When a neutral missing S atom (v_S) in trigonal Ba1 Fe1 O8 S2 [P-3] (36-atom cell) is calculated with r2SCAN+rVV10 (remark: doubtful), the total spin moment per cell is 12 Bohr magnetons and the largest single-site spin moment (m_max) is 3.237 Bohr magnetons.
We ran DFT-r2SCAN on the neutral K self-interstitial (K_i) in trigonal Ba1 F6 K1 V1 [P3m1] (27-atom cell) and found that its total spin moment per cell is 7 Bohr magnetons and its largest single-site spin moment (m_max) is 2.061 Bohr magnetons.
When Sc-site Er (Er_Sc) in wolframite-type scandium orthoniobate (1 in 4) is calculated with MVS, the total spin moment per cell is 3 Bohr magnetons and the largest single-site spin moment (m_max) is 3.664 Bohr magnetons.
We ran r2SCAN+D3(BJ)-ATM on Zr-site In (In_Zr) in monoclinic N1 Nb1 O3 Zr1 [P2_1] (1 in 4) and found that its total spin moment per cell is 1 Bohr magnetons and its largest single-site spin moment (m_max) is 0.656 Bohr magnetons.